Calculated properties

Formula & Case & Theory & Remark & ΔE_rxn for the ligand-uptake step [eV] \\
\hline
Y₂O₃(111) (bixbyite, Ia-3, fluorinated surface, 3.1 F/nm²) & reaction Y* + F* + CH4(g) → Y(CH3)* + HF(g) at a top Y atom (originally bonded to 3 O and 3 F), surface unit cell of 1.94 nm² & r²SCAN+rVV10 & not checked against measurements & 3.06 \\
a-HfO₂ with an areal fluorine density of 6.7×10¹⁴ cm⁻² & reaction Hf* + pyridine(g) → Hf(py)* (py = pyridine) at a top Hf atom (originally bonded to 5 F and 1 O), surface unit cell of 1.19 nm² & RPBE//r²SCAN+rVV10 & not checked against measurements; a state may be metastable; one patch of a glass that a learned potential made; the surface is metastable, as it has a lower form & -0.10 \\
fluorinated (1̄11) surface of monoclinic ZrO₂ with 18.0 F atoms per nm² & reaction Zr(acac)3* + F* + Sn(acac)2(g) → Zr(acac)4* + SnF(acac)(g) at a top Zr atom (originally bonded to already come out onto the surface, 6.4 Å from its site, and has 6 F), reconstructed surface, 1.33 nm² cell & ωB97M-V//r²SCAN+rVV10 & not checked against measurements; a state may be metastable; crowded by its periodic images; includes a rearrangement of the surface; the surface has many rebuilt forms, and lower ones may exist; the surface is metastable, as it has a lower form & 0.46 \\
YF₃(010) & reaction Y(CH3)2* + F* + CH4(g) → Y(CH3)3* + HF(g) at a top Y atom (originally bonded to 8 F), surface unit cell of 1.66 nm² & HSE06-D3(BJ)//r²SCAN+rVV10 & not checked against measurements & 3.65 \\
clean α-Al₂O₃(0001) & reaction Al(HCOO)2* + HCOOH(g) → Al(HCOO)3* + H* (on O) at a top Al atom (originally bonded to 3 O), surface unit cell of 1.37 nm² & r²SCAN+rVV10 & not checked against measurements & -2.23 \\
SnF₄(001) & reaction Sn* + PMe3(g) → Sn(PMe3)* at a top Sn atom (originally bonded to 6 F), surface unit cell of 1.65 nm² & r²SCAN+rVV10 & not checked against measurements; a state may be metastable & -2.54 \\
HfF₄ in the amorphous phase & reaction Hf* + pyridine(g) → Hf(py)* (py = pyridine) at a top Hf atom (originally bonded to 6 F), surface unit cell of 1.39 nm² & rev-vdW-DF2//r²SCAN+rVV10 & not checked against measurements; one site of one small amorphous model & -1.61 \\
LaF3(0001) & reaction La* + F* + Hdmae(g) → La(dmae)* + HF(g) (dmae = 2-dimethylaminoethoxide) at a top La atom (originally bonded to 9 F), 1.33 nm² cell & ωB97M-V//r²SCAN+rVV10 & not checked against measurements & -0.31 \\